DFT results

With MACE-MPA-0 (machine-learned potential), we obtain for Ni₈CuRhAl₁₀ in I4/mmm a bulk modulus of 171 GPa.
With r2SCAN, we obtain for the point defect Ge_{N} in pyrite platinum pernitride (on 1 of 16 sublattice sites) a lattice constant a of 4.923 Å, a mean distance from the doped site to its nearest neighbour of 1.772 Å and a change in volume per atom of 6.508 %.